When Cu₂O₂Sr (No. 141) (ε_[110] = +1.5%, uniaxial) is calculated with LDA (remark: doubtful: the differences between the cells may be largely numerical noise or rounding), the mean electron mass is 1.18 electron masses.

We ran rVV10 on C8H8Cl4 (P21/c) and found that its volume is 11.8 Å³ per atom.

We ran SOGGA11 on C6H18Cr2N12 (R-3) and found that its largest spin moment on one atom is 2.881 μB.

When Hf₂SZr (No. 63) is calculated with HSE06, the lowest optical phonon at the zone centre (negative if imaginary) is 71.24 cm⁻¹.

We ran HSE06 on BrI₆Rb (No. 166) (remark: doubtful) and found that its refractive index at 589 nm is 3.206 and its extinction coefficient at 589 nm is 0.063.

When Ni₂PtRu₆ (No. 164) (external pressure of 6 GPa) is calculated with r2SCAN, the lattice constant a is 2.650 Å, the lattice constant c is 19.18 Å, the density is 13.08 g/cm³, the mean distance to the nearest neighbour is 2.582 Å, the shortest distance from Ru to its first shell of neighbours is 2.572 Å and the longest distance from Ru to its first shell of neighbours is 2.778 Å.

When NaTiPO5 (C2/c) is calculated with r2SCAN (remark: doubtful), the hole mass (harmonic mean over directions) is 1.919 m_e.

When AlRh₇ (No. 225) is calculated with N12, the calculated band gap is 0.00 eV.